{"compound": "monoclinic HfO2", "space_group": "P21/c", "system": "Co on Hf's site, charge 0, spin 5/2, about C1 symmetry, nucleus: O with 1 Co at 1.85 Å and 2 Hf at 2.09 to 2.16 Å, 1.85 Å from the atom with the most spin", "method": "r²SCAN on HSE06 geometries", "remark": "a lower, rearranged state exists", "¹⁷O quadrupolar coupling constant CQ [MHz]": -1.59, "Voronoi atomic spin population ρ [electrons]": 0.360}